Task: estimate the AM05 result for a neutral Li interstitial in Hg3Zn5SSe7 in Pm (32-atom cell).
Answer: computed maximum bandgap in the neighbourhood of the Fermi energy 0.234 eV and computed energy separation between the highest filled and lowest empty states 0.000 eV

Q: What does HSE give for an antimony-on-boron substitution in wurtzite BP (1 in 36)?
A: The computed maximum bandgap in the neighbourhood of the Fermi energy is 1.222 eV and the computed energy separation between the highest filled and lowest empty states is 0.000 eV.
Measurements on undoped BP (F-43m) find a band gap of 2.0 eV (298 K).

Q: What does r²SCAN give for an indium-on-zinc substitution (next to 2 S and 2 Se) in monoclinic Zn3SSeTe in C2 (1 in 15)?
A: The computed maximum bandgap in the neighbourhood of the Fermi energy is 0.860 eV and the computed energy separation between the highest filled and lowest empty states is 0.000 eV.

Q: What does HLE17 give for Au substituting for Al in 2H-CuAlO2 in P63/mmc (1 in 8) (remark: doubtful)?
A: The computed maximum bandgap in the neighbourhood of the Fermi energy is 0.726 eV and the computed energy separation between the highest filled and lowest empty states is 0.219 eV.

Task: estimate the PBEsol+D3(BJ) result for a selenium-on-oxygen substitution (4-fold site) in MgSiO3 perovskite (1 in 24).
Answer: computed maximum bandgap in the neighbourhood of the Fermi energy 3.777 eV and computed energy separation between the highest filled and lowest empty states 3.777 eV
Measurements on undoped MgSiO3 (enstatite, Pbca) find a band gap of 8.8 eV (300 K, normal-incidence specular reflectance).

Q: What does HSE06+D3(BJ) give for rhombohedral RhTe6Br3 in R-3c?
A: The computed maximum bandgap in the neighbourhood of the Fermi energy is 1.703 eV and the computed energy separation between the highest filled and lowest empty states is 1.703 eV.

Q: What does v2-sregTM give for a neutral H interstitial in SrZnB2O5 in C2 (27-atom cell)?
A: The computed maximum bandgap in the neighbourhood of the Fermi energy is 2.852 eV and the computed energy separation between the highest filled and lowest empty states is 0.000 eV.

Q: What does GGA-PBEsol give for a strontium-on-rubidium substitution in cubic Rb2PtH6 in Fm-3m (1 in 16) (remark: doubtful: the moment doesn't fit the electron count, so bands are partly filled on this k-mesh)?
A: The computed maximum bandgap in the neighbourhood of the Fermi energy is 3.606 eV and the computed energy separation between the highest filled and lowest empty states is 0.000 eV.